DFT results

PBEsol ΔSCF on r2SCAN geometries run on diamond (carbon), defect pair of substitutional N and substitutional Sn, charge -1, atom: Sn with 1 N at 1.84 Å and 8 C at 1.90 to 2.55 Å, part of the defect (remark: such values missed their lab check, which had only other elements; one k-point can split like atoms by about 0.3 eV) finished: Sn 3d BE shift referenced to the tin-on-carbon defect with charge 0 = -1.09 eV
PBEsol ΔSCF on r2SCAN geometries run on monoclinic hafnium dioxide, defect pair of Sn incorporated on the Hf sublattice and Li in an interstitial position, charge +1, atom: Sn with 7 O at 2.05 to 2.53 Å and 1 Li at 2.41 Å, part of the defect (remark: such values missed their lab check, which had only other elements) finished: Sn 3d BE shift referenced to the tin-on-hafnium defect with charge 0 = 0.24 eV
r2SCAN ΔSCF run on cubic gallium(III) arsenide, defect pair of Sn incorporated on the Ga sublattice and H in an interstitial position, charge 0, atom: Sn with 1 H at 1.83 Å and 4 As at 2.59 to 2.83 Å, part of the defect (remark: such values missed their lab check, which had only other elements; one k-point can split like atoms by about 0.3 eV) finished: Sn 3d BE shift referenced to the tin-on-gallium defect with charge +1 = -0.74 eV, Sn 3d BE shift due to initial-state effects, relative to the Sn-on-Ga defect at q = +1 = -0.78 eV, core-hole screening contribution to the Sn 3d binding-energy shift with respect to substitutional Sn_Ga with charge +1 = 0.04 eV